DFT results

DFT (PBEsol) run on Mo4CuGeC2 (P-6m2), using the Mo4AuGeC2 cell parameters finished: elastic constant C33 = 237.9 GPa, elastic constant C44 = 66.23 GPa, Poisson's ratio (Hill average) = 0.308, longitudinal speed of sound in a polycrystal = 5.719 km/s, transverse speed of sound in a polycrystal = 3.013 km/s, elastic Debye temperature = 422.7 K
DFT (PBEsol) run on ordered NbGa0.75Al0.25 (Pmm2) finished: lowest optical phonon at the zone centre (negative if imaginary) = 55.51 cm⁻¹
HSE06+D3(BJ) run on C18H12N4 (P-1), under 1 GPa pressure (remark: doubtful) finished: hole mass (harmonic mean over directions) = 0.627 m_e
DFT-LDA run on LaTaN2O (P3221) finished: mean electron mass = 0.34 m_e
DFT (PBEsol) run on Al4NbC5 (I4/m) finished: density of states within about 0.2 eV of the Fermi level = 0.517 states/eV per atom
BLYP run on Pd3InSn2 (P63/mmc) (remark: doubtful: it includes the strain energy of another functional's geometry) finished: energy relative to the P6/mmm order with 60% unlike pairs = 40.20 meV/atom
r2SCAN+rVV10+SOC run on C8H8Cl4 (P21/c) finished: theoretical band gap = 4.00 eV
r2SCAN meta-GGA run on MgHf3N4 (I4/mmm), +1.5% uniaxial strain along [001] finished: volume = 11.3 Å³/atom
r2SCAN+D3(BJ) run on C20H10N4O2 (P-1), at 4 GPa finished: lattice constant a = 3.428 Å, lattice constant b = 6.306 Å, lattice constant c = 14.29 Å, density = 1.841 g/cm³, mean distance to the nearest neighbour = 1.168 Å, shortest distance from H to its first shell of neighbours = 1.033 Å
PET-OMat-S (machine-learned potential) run on Pb4SbAsBr2 (I-4m2) (remark: without LO-TO splitting) finished: top optical phonon = 168 cm-1
SevenNet-l3i5+D3(BJ) (machine-learned potential) run on Cd4SnSiO8 (P2/m) (remark: without LO-TO splitting) finished: top optical phonon = 747 cm-1
rigid-ion Morse (force field) run on Mg2GeSiO6 (Cc), under uniaxial strain of +1.2% in the [001] direction (remark: doubtful: this method may have relaxed the cell to another structure than the given one) finished: volume = 11.7 Å³/atom